the second transition state in the aqueous cleavage of the In-O bond of [In(OH)3-OSi(OH)3]⁻ (a cluster model of a silicate of In) by HF with H3O⁺, 3 further explicit waters, etchant at 1 mol/L, its parts already together, a path on which the metal first binds the new group; at this point: 2 H transfers; ωB97M-V/SMD//B3LYP-D4; Wiberg index of the scissile In–O bond to the leaving group: 0.30; intrinsic atomic orbital (IAO) charge on the In center: 1.59 e; IAO atomic charge on the departing O atom: -0.98 e
intermediate species in In–O bond rupture via Cl⁻ attack on In(OH)2(H2O)-OIn(OH)2(H2O) (a molecular model of In2O3) in aqueous medium, 3 further explicit waters, etchant at 1 mol/L, a path on which the metal first binds the new group; at this point: with the bond whole and a new group other than water on the metal; ωB97M-V/SMD//B3LYP-D4; Wiberg index of the scissile In–O bond to the leaving group: 0.40; intrinsic atomic orbital (IAO) charge on the In center: 1.46 e; IAO atomic charge on the departing O atom: -0.92 e; Wiberg index of the In–Cl bond just formed: 0.61
second intermediate in the aqueous cleavage of the In-O bond of In(OH)2(H2O)-OZn(OH)(H2O)2 (a cluster model of an oxide of In, Ga, Zn or Sn, such as IGZO or ITO) by H3PO4, 3 further explicit waters, etchant at 1 mol/L, a path on which the metal first binds the new group; at this point: with the bond whole and a new group other than water on the metal; ωB97M-V/SMD//B3LYP-D4; Wiberg index of the scissile In–O bond to the leaving group: 0.22; intrinsic atomic orbital (IAO) charge on the In center: 1.57 e; IAO atomic charge on the departing O atom: -0.79 e
intermediate species in In–O bond rupture via F⁻ attack on In(OH)F(H2O)-OIn(OH)2(H2O) (a molecular model of In2O3) in aqueous medium, 3 further explicit waters, etchant at 1 mol/L, a path on which the metal first binds the new group; at this point: with the bond whole and a new group other than water on the metal; ωB97M-V/SMD//B3LYP-D4; Wiberg index of the scissile In–O bond to the leaving group: 0.35; intrinsic atomic orbital (IAO) charge on the In center: 1.60 e; IAO atomic charge on the departing O atom: -0.91 e